Computed values

With r2SCAN+U, we obtain for the (101̄1) CsNiF₃ surface (R3̄m, rhombohedral) (outermost layer half a layer of CsF, subsurface Cs, from the bulk band edges) an electron affinity χ of 1.13 eV. With HSE, we obtain for the (211) B3 BeSe surface (outermost layer half a layer of BeSe, subsurface BeSe, from the bulk band edges) an electron affinity χ of 2.67 eV. With HSE, we obtain for the Oᵢ defect in monoclinic LaTaO₄ (P2₁/c, monoclinic) (remark: further charges may be stable) a transition level (4+/2+) above E_v of 0.66 eV, a transition level (4+/2+) below E_c of 4.37 eV, a transition level (2+/0) above E_v of 1.01 eV, a transition level (2+/0) below E_c of 4.02 eV, a transition level (0/2-) above E_v of 2.67 eV and a transition level (0/2-) below E_c of 2.36 eV. With RPA+ on r2SCAN's orbitals, we obtain for interstitial Ag (Agᵢ) diffusion in ordered zincblende Si₀.₅Ge₀.₅ (q = +1) a migration energy barrier for 3D percolation of 0.40 eV. With r²SCAN, we obtain for the (210) Si₇C surface (P4̄3m, cubic) (outermost layer half a layer of Si, subsurface 2 Si and, on the other side, outermost layer half a layer of Si, subsurface Si and SiC) a γ_avg of 1.38 J m⁻² and an isotropic part of the mean tensile surface stress of 2.4 N/m. Calculations on the (100) Pr₉Ga₄ surface (I4/m, tetragonal) (outermost layer half a layer of Pr, subsurface Pr and PrGa) with r²SCAN yield a surface formation energy of 0.94 J m⁻². With r2SCAN with HSE06 band edges, we obtain for the Tiᵢ defect in TiSi₂O₆ (C2/c, monoclinic) (remark: further charges may be stable) a no. of unpaired e⁻ (charge +4) of 0.00, a no. of unpaired e⁻ (charge +3) of 1, a no. of unpaired e⁻ (charge +2) of 2 and a no. of unpaired e⁻ (charge +1) of 3. With r2SCAN with HSE06 band edges, we obtain for the V_Rh defect in La₂YRhO₆ (P2₁/c, monoclinic) (growth conditions most conducive to defect formation) (remark: further charges may be stable) a formation energy for E_F in the middle of the band gap of 0.57 eV. Calculations on AlB2-type NbB2 (P6/mmm) with r²SCAN yield an E_f of -0.75 eV/atom. In experiments on it, the formation enthalpy is -59 kcal/mol (298 K). Calculations on a substitutionally disordered alloy of V₀.₂₅Cr₀.₇₅B₂ (P6/mmm, hexagonal) with r²SCAN yield an average volume per atom of 7.8 A^3/atom. With r2SCAN+rVV10, we obtain for the (201) Ba₂La₂Se₅ surface (Cmce, orthorhombic) (outermost layer La, subsurface BaSe₂) an outward displacement of the outermost La atoms relative to the slab centre of -0.46 Å. Calculations on the neutral V_Pd defect in vacancy-ordered double perovskite K₂PdCl₆ (Fm3̄m, cubic) (Pd-rich limit) with r²SCAN (remark: ends as Cl on Pd's site beside a vacancy of Cl) yield a Δμ_tot of 0.0 μB.